Calculated properties

Task: estimate the r²SCAN result for a Si vacancy with added 2 H near the interface of HfO2/SiO2 on Si(001) (in the silicon, 3.0 Å away from interface 1 with SiO2, top (001) face) (remark: one site in one model; not checked against measurements).
Answer: binding energy (positive if bound) relative to 2 separate atoms of interstitial H 6.5 Å into the Si (Fermi level at the CBM of Si) 4.18 eV